Computed values

Within r2SCAN+rVV10, the reaction Al(DME)* + 3 F* → Al vacancy + AlF3(DME)(g) (DME = 1,2-dimethoxyethane) at a top Al atom (originally bonded to 3 O and 3 F) on fluorinated α-Al2O3(0001) with 15.3×10¹⁴ F/cm² (1.37 nm² surface cell) (remark: not checked against measurements; a state may be metastable) is found to have a desorption energy (E_des) of the etch product of 2.92 eV. Within RPBE//r2SCAN+rVV10, the reaction Hf(HCOO)4* → Hf vacancy + Hf(HCOO)4(g) at a top Hf atom (originally bonded to 5 F and 1 O) on amorphous HfO2 film surface carrying 6.7 fluorine atoms per nm² (1.19 nm² surface cell) (remark: not checked against measurements; a state may be metastable; one patch of a glass that a learned potential made; the surface is metastable, as it has a lower form) is found to have a desorption energy (E_des) of the etch product of 1.66 eV. Within rev-vdW-DF2//r2SCAN+rVV10, the reaction Al(NH2)2* + F* → Al vacancy + AlF(NH2)2(g) at a top Al atom (originally bonded to 5 F) on 5-coordinate surface site on α-AlF3(01-12) (1.92 nm² surface cell) (remark: not checked against measurements) is found to have a desorption energy (E_des) of the etch product of 5.26 eV.